{"formula": "hydroxylated m-ZrO2(-111) slab with 4.5 bridge-bonded OH per nm² of surface", "case": "Hf atom (in C4H12HfN2; bonded to 2 N, and to 4 O of the surface) of the adsorbed product of the step O-H* + O-Hf(NMe2)3* → (O)2Hf(NMe2)2* + HNMe2 (earlier: Hf(NMe2)4 binds at O-H and loses NMe2 as HNMe2), adsorbate coverage of 0.75 per nm²", "xc": "r²SCAN+rVV10", "remark": "the product may have lower forms", "shortest bond length Hf-N [Å]": 2.04, "longest bond length Hf-N [Å]": 2.20, "shortest bond length Hf-O (to the surface) [Å]": 1.93, "longest bond length Hf-O (to the surface) [Å]": 2.47, "height above the adsorbate-free surface's top heavy atom [Å]": 0.7}
{"formula": "a Si dangling bond (backed by one Ge, one O and one Si) with added H near the interface of SiO2 on Si0.5Ge0.5(001) strained to Si", "case": "0.7 Å into the Si0.5Ge0.5 from interface 2", "xc": "HISS", "remark": "one site in one model; a lower structure may be missing; the same calculation in HSE06 missed its lab check", "passivation reaction energy (negative if exothermic) exchanging atoms with H2 molecules (Fermi level at mid-gap of Si0.5Ge0.5) [eV]": -1.12}
{"formula": "Mo", "sg": "#229", "case": "randomly distributed I_Mo substitutional defects, c = 3.0/100 per lattice site", "xc": "PBEsol", "density of states at the Fermi level [states/(eV atom)]": 0.61}
{"formula": "interstitial-type O defect near the interface of an orthorhombic HfO2(100) layer on non-crystalline SiO2", "case": "4.8 Å into the amorphous SiO2 from interface 1, bonded to 2 Si at charge 0, bonded to 2 Si at charge -2, Fermi level at the VBM of orthorhombic HfO2, against O2 molecules", "xc": "r2SCAN", "remark": "one site in one model; the defect moves or rebonds away from this site; not checked against measurements", "formation energy (charge 0) [eV]": 1.80}
{"formula": "the second intermediate in the aqueous cleavage of the Si-Sn bond of SiH2(OH)-SnH3 (a cluster model of SiGeSn) by F⁻", "case": "3 further explicit waters, etchant at 1 mol/L, associative path; at this point: with the bond broken and a new group on the center", "xc": "B3LYP-D4/C-PCM", "Si-Sn distance (bond to the leaving group) [Å]": 4.450, "Si-F distance (new bond) [Å]": 1.635, "angle between the new bond and the bond to the leaving group [degrees]": 166}
{"formula": "Si0.5Ge0.5(100)-(2×1) surface, each dimer atom capped by one F", "case": "etch step (*Ge)2(*GeF)SiF + F(g) → (*Ge)(*GeF)SiF2 + *Ge• (F• breaking the Si-Ge back bond, from the Si side), initial bond lengths at one Si site: Si–F 1.59 Å, Si–Ge 2.38, 2.39, 2.46 Å, cell area 1.22 nm²", "xc": "rev-vdW-DF2//r²SCAN+rVV10", "remark": "not checked against measurements; its electronic state is in doubt; one random arrangement of the alloy", "reaction energy (from the separated reactants to the product) [eV]": -4.26}
{"formula": "reaction of adsorbed Ti(CH3)Cl3 with adsorbed H to form adsorbed TiCl3 and adsorbed CH4 on the Al-terminated (110) facet of Al3Ti", "xc": "RPBE//rev-vdW-DF2", "remark": "the barrier may be far too high, as the path may not begin at the reactant's lowest pose", "activation barrier from the separately adsorbed reactants [eV]": 0.74}
{"formula": "Ti(0001) at a terrace loading of 3.4 F/nm²", "case": "etch step *TiF + *F → TiF2(g) (the Ti is an adatom, and takes F from the terrace), simulation cell with a 1.19 nm² cross-section parallel to the surface", "xc": "RPBE//r²SCAN+rVV10", "remark": "not checked against measurements; its electronic state is in doubt; r2SCAN+rVV10's magnetism here may be an artefact", "activation barrier [eV]": 0.53, "reverse barrier (from the adsorbed products) [eV]": 0.33}
{"formula": "La substituting for Hf at the (110) twin boundary in monoclinic HfO2", "case": "charge state q = -1, one solute per 1.15 nm² of boundary", "xc": "PBEsol", "remark": "not checked against measurements; no finite-size charge correction", "segregation energy from a substitutional site in bulk HfO2 (negative if bound) (most stable site) [eV]": -0.92}
{"formula": "amorphous InGaZnO4 with 6.9 OH per nm²", "case": "band of the O-H stretch of weakly hydrogen-bonded OH bonded to two Zn (the higher in wavenumber of 2 such; one mode per cell) at the reacting site before the step O-MoO2Cl* + H2O → O-MoO2(OH)* + HCl (earlier: MoO2Cl2 binds at O-H and loses Cl as HCl), 1.2 nm² cell", "xc": "r²SCAN+rVV10", "remark": "one small patch, and a learned potential made the glass", "mean length of the stretching bonds [Å]": 0.965, "Cartesian force constant between the bond's two atoms (along the bond) [eV/Å²]": 48.0, "hydrogen-bond length from H to Cl [Å]": 2.57}
{"formula": "gas-phase dissociation CrCp(NH2) → CrCp + NH2", "xc": "CCSD(T)//ωB97X-D3(BJ)", "remark": "not checked against measurements", "bond dissociation energy at 0 K [eV]": 3.95}
{"formula": "clean niobium (110) surface", "case": "ordered monolayer of the phosphonic acid C8H19O3P (R-PO(OH)2 → RPO3H* + ½ H2, R = octyl), packing density 3.72 molecules/nm², 2 per supercell", "xc": "BEEF-vdW on rev-vdW-DF2 geometries", "remark": "this kind of calculation missed its lab check; such changes were mostly too negative", "change in work function on coating [eV]": -1.91}
{"formula": "the second transition state in the aqueous cleavage of the Si-N bond of SiF3-N(SiH3)2 (a cluster model of silicon nitride) by acid hydrolysis with H3O⁺", "case": "6 further explicit waters, etchant at 1 mol/L, associative path; at this point: H transfer", "xc": "ωB97M-V/SMD//B3LYP-D4", "Si-N Wiberg bond order (bond to the leaving group)": 0.76, "intrinsic atomic orbital charge on the central Si [e]": 1.95, "intrinsic atomic orbital charge on the leaving N [e]": -1.32}
{"formula": "InF3(01-12)", "case": "ligand transfer F* + AlH(CH3)2 → H* + AlF(CH3)2, which hands H to a top In atom (originally bonded to 6 F), simulation cell with a 1.17 nm² cross-section parallel to the surface", "xc": "rev-vdW-DF2//r²SCAN+rVV10", "remark": "r2SCAN+rVV10 missed its lab check on barriers; no saddle was found; the barrier from the intact adsorbed state is unknown", "overall barrier (largest rise from any state to a later one, desorption included) [eV]": 1.58}
{"formula": "isolated Zn adatom at a close-packed step edge of Ni(100)", "xc": "r²SCAN+rVV10", "remark": "this method missed its lab check on metal adatoms", "adsorption energy at the step's foot, from the free atom (negative if bound) [eV]": -2.562}
{"formula": "4H-SiC", "case": "interstitial hydrogen next to a substitutional gallium impurity at the silicon site, 4H polytype, charge -1, spin 1/2, on the quasi-cubic site of Si, about Cs symmetry, nucleus: Si with 4 C at 1.87 to 1.91 Å and 1 H at 1.95 Å, 1.95 Å from the atom with the most spin, mean of 2 alike", "xc": "HSE06", "remark": "this charge is never the stable one; the isotropic part lacks core polarization", "isotropic ²⁹Si hyperfine coupling a [MHz]": -29.8, "axial ²⁹Si hyperfine coupling b (A∥ = a + 2b) [MHz]": 0.59}
{"formula": "Si(100)-(2×1) with the dangling bond of every dimer atom saturated by one F", "case": "Ti atom (bonded to 4 N, and to F of the surface) of intact adsorbed Ti(NMe2)4, adsorbate coverage of 0.85 per nm²", "xc": "PBEsol ΔSCF on r²SCAN+rVV10 geometries", "remark": "not checked against measurements; partly dissociated, with a bond stretched by over 18%; at best metastable, as a reacted form is lower; less sure for a transition metal in a compound", "core-level Ti 2p3/2 binding-energy shift (relative to Ti bonded to 4 N in gaseous Ti(NMe2)4) [eV]": 1.29}
{"formula": "RuTi", "sg": "#221", "case": "vacancy-mediated migration of antimony, substitutional on the Ti site, paired with V_Ti", "xc": "RPBE on r²SCAN geometries", "remark": "not checked against measurements; activation energies built on it missed their lab check", "migration barrier (in all three dimensions) [eV]": 2.57, "top of the highest hop in which the guest moves (above the lowest guest-vacancy pair) [eV]": 2.49}
{"formula": "SiH2CH3 adsorbate on the Si termination of TiSi2(111) (C54 structure) with an existing chlorine adlayer of 10.3 atoms nm⁻²", "case": "1.36 nm² of surface per periodic cell", "xc": "rev-vdW-DF2", "remark": "the surface itself rearranges; the layer rearranges into a lower form than its reference; the layer has a lower arrangement that the search missed; may include a further rebuilding of the surface", "shortest bond from adsorbate Si to surface Si [Å]": 2.48, "shortest bond from adsorbate Si to surface Ti [Å]": 2.52, "shortest bond from adsorbate H to surface Ti [Å]": 1.85, "shortest bond from adsorbate H to surface Si [Å]": 1.76, "C-H bond length within the adsorbate [Å]": 1.10, "C-Si bond length within the adsorbate [Å]": 1.87}
{"formula": "a free-standing (100) film of 7 cation layers cut from rock salt (Fm-3m) MgO", "case": "3×3 cell, bare, doped with 1 Ca for Mg per 79 Å² cell, dopants in the outermost cation layer", "xc": "r²SCAN+rVV10", "remark": "not checked against measurements", "mean change on doping in the bond vectors of cation layer 7 (counted from the face near the dopants) [Å]": 0.00}
{"formula": "metal–ferroelectric–metal stack (P4mm KNbO3 (001) film, NiAl (001) electrodes with Ni termination, short-circuited)", "case": "16 cation planes thick, ending in NbO2 below and KO above, CsCl-type NiAl strained to fit the film, abrupt single-domain model, polarized toward the top interface, reached by spontaneous reversal from the opposite polarity", "xc": "PBEsol with a finer k-mesh on r²SCAN+rVV10 geometries", "remark": "the same calculation in HSE06 missed its lab check; sensitive to the k-mesh; carriers spilled into the film in r2SCAN+rVV10, so barriers and fields reflect a pinned band edge, not the interface", "electron barrier (interface that the polarization points away from) [eV]": -0.04, "electron barrier (interface that the polarization points toward) [eV]": -0.05, "hole barrier (interface that the polarization points away from) [eV]": 1.59, "hole barrier (interface that the polarization points toward) [eV]": 1.60}
{"formula": "bilayer of SnSSe (S-Sn-Se from the bottom) on SnSSe (Se-Sn-S from the bottom) in AcB CbA stacking", "case": "stacking sequence read from the bottom up, capital letters denote anions", "xc": "LDA", "remark": "not checked against measurements", "interlayer spacing between the facing atomic planes [Å]": 2.868, "interlayer shear mode of rigid layers [cm-1]": 15.5, "interlayer breathing mode of rigid layers [cm-1]": 29.5}
{"formula": "hydrolytic scission of the Si–N linkage of Si(OSiH3)2(NH2)-NHSiH3, a molecular model of silicon oxynitride, facilitated by NH3 in aqueous medium", "case": "associative pathway, 3 additional explicit waters, etchant concentration 1 mol/L", "xc": "LC-ωPBE-D3(BJ)/SMD//B3LYP-D4", "remark": "this method missed its lab check; in ωB97M-V/SMD it lies below a neighboring minimum, so is no barrier from that side", "Gibbs energy of the third transition state relative to the separated reactants (H transfer, 25 °C) [kJ/mol]": 2.9}
{"formula": "corundum (Al2O3)", "case": "substitutional hafnium impurity at the aluminum site next to a substitutional carbon impurity at the oxygen site, defect charge of +1", "xc": "r2SCAN", "remark": "such values missed their lab check", "initial-state O 1s binding-energy shift from the perfect crystal (one atom 4.6 Å from the defect's centre) [eV]": 0.56, "initial-state O 1s binding-energy shift from the perfect crystal (one atom 5.4 Å from the defect's centre) [eV]": 0.56}
{"formula": "TiN(111), with a full layer of O in the places of the next N, and H on one O in three", "case": "reaction O-H* + WF6 → O-WF5* + HF (first ligand exchange), 0.93 nm² cell", "xc": "RPBE//r²SCAN+rVV10", "remark": "not checked against measurements", "adsorption energy before reaction (negative if bound) [eV]": -0.23, "reaction energy (from the separated reactants to the separated products) [eV]": 0.69, "reaction energy (from the separated reactants to the adsorbed products, before desorption) [eV]": 0.54, "desorption energy of the gaseous product [eV]": 0.14}
{"formula": "aqueous oxidation of the Si-Si bond of SiF3-SiH2CH3 (a cluster model of carbon-doped silicon) by HO2⁻", "case": "microsolvated by 3 additional H2O, etchant at 1 M, multistep oxidative route, not the lowest identified", "xc": "r²SCAN-D4/SMD//B3LYP-D4", "remark": "this method missed its lab check; rough, as a constrained structure stands in for a saddle", "Gibbs energy barrier at 25 °C (largest rise from the reactants or any minimum reached first) [kJ/mol]": 57.6}
{"formula": "an Al vacancy near the interface of Al2O3 on Al0.25Ga0.75N(0001)", "case": "6.0 Å into the Al0.25Ga0.75N from interface 1, the Ga face, (0001), of Al0.25Ga0.75N against Al2O3, at a site bonded to 4 N", "xc": "r2SCAN", "remark": "one site in one model; a metastable level in HSE06; the defect moves or rebonds away from this site; a broken-symmetry spin state; the same calculation in HSE06 missed its lab check", "transition level above valence band of Al0.25Ga0.75N (+2/+1) [eV]": 0.28}
{"formula": "polar orthorhombic (Pca21) Hf0.75Zr0.25O2 with Y on 12.5% of the cation sites and compensating vacancies on 3.12% of the O sites", "case": "stress-free, one quasi-random Hf21Zr7Y4O62 cell, single domain, axis 1 the long one and 3 along the polarization as counted from fluorite", "xc": "r2SCAN", "remark": "not checked against measurements", "elastic constant C11 [GPa]": 333, "elastic constant C22 [GPa]": 380, "elastic constant C33 [GPa]": 386, "elastic constant C23 [GPa]": 130, "elastic constant C13 [GPa]": 109, "elastic constant C12 [GPa]": 139}
{"formula": "TiAl", "sg": "P4/mmm", "case": "free-standing 3.01 nm thick (111) film, indices of the four-atom cell, 13 atomic layers", "xc": "RPBE on rescaled r²SCAN geometries", "remark": "functionals differ widely on its moments", "density of states at the Fermi level [states/(eV atom)]": 0.885}
{"formula": "ScN", "sg": "#225", "case": "under uniaxial tension along [111], all other stress components relaxed", "xc": "r2SCAN", "remark": "past the first instability in r2SCAN", "transverse strain (along [1-10], at 25% tensile strain) [%]": -1.1, "transverse strain (along [1-10], at 27.5% tensile strain) [%]": -0.8, "transverse strain (along [1-10], at 30% tensile strain) [%]": -0.6, "transverse strain (along [1-10], at 32.5% tensile strain) [%]": -0.4, "transverse strain (along [1-10], at 35% tensile strain) [%]": -0.3, "transverse strain (along [1-10], at 37.5% tensile strain) [%]": -0.2}
{"formula": "InGaZnO4 (R3m) with Pb on 11.1% of the Zn sites (1.4×10²¹ cm⁻³)", "case": "crystal with Ga and Zn in separate layers, periodic array of neutral dopants, at the undoped r2SCAN lattice, no spin-orbit coupling", "xc": "TASK on r²SCAN geometries", "remark": "not checked against measurements; the conduction band edge is ill-defined", "shift on doping of the lowest level into which the conduction band edge splits [eV]": -1.677, "spectral weight of the lowest level into which the conduction band edge splits [%]": 27, "shift on doping of the second-lowest level into which the conduction band edge splits [eV]": 0.406, "spectral weight of the second-lowest level into which the conduction band edge splits [%]": 72}
{"formula": "wurtzite AlN", "sg": "#186", "case": "substitutional manganese impurity at the aluminum site, charge +2, spin 1, about C3v symmetry, nucleus: Al with 4 N at 1.89 Å, 5.02 Å from the atom with the most spin", "xc": "r²SCAN on HSE06 geometries", "quadrupole coupling eQVzz/h of ²⁷Al [MHz]": -0.10, "net spin on the atom (in its Voronoi cell) [electrons]": 0.000}